ωB97M-V//ωB97X-D3(BJ) run on gaseous Ta(NEt)Cl3, name: trichloro(ethylimido)tantalum finished: N 2p weight in the hole orbital created by vertical ionization = 51 %, Cl 3p weight in the hole orbital created by vertical ionization = 16 %, Ta 5d weight in the hole orbital created by vertical ionization = 16 %, H 1s weight in the hole orbital created by vertical ionization = 10 %, C 2p weight in the hole orbital created by vertical ionization = 5 %, root-mean-square radius of the orbital emptied on vertical ionisation = 1.8 angstrom